In₄PAsSb₂ (R3m), +4.5% shear strain between [1-100] and [0001] by PBEsol => strain-induced change in total energy 4.005 meV/atom, shear stress τ 0.944 GPa
B₂NAs (P-4m2), -1% uniaxial strain along [001] by PBE => strain-induced change in total energy 1.222 meV/atom, uniaxial tensile stress (negative in compression) -3.907 GPa